DFT results

DFT-LDA gives perovskite-type SrTiO3 in which barium replaces 3 of the strontium atoms in 4 formula units (lowest arrangement found, (001) film at 0% biaxial strain, space group Pm, pseudocubic axes a ≤ b, single domain at 0 K and fixed strain) (remark: the same calculation in r2SCAN+rVV10 missed its lab check; for one orientation of the dopants; seems to include a switch that may be irreversible; the cell is polar, so this may be a frozen ferroelectric's response; r2SCAN+rVV10 missed a lab check of how strain shifts anatase's soft mode; omits the quantum motion that keeps real SrTiO3 non-polar) a change in out-of-plane polarization from 0 to 1 MV/cm, for the softer sign of the field of 35.97 μC/cm² and a stored energy density U (E = 1 MV/cm, out of plane, softer polarity) of 3.08 J/cm³.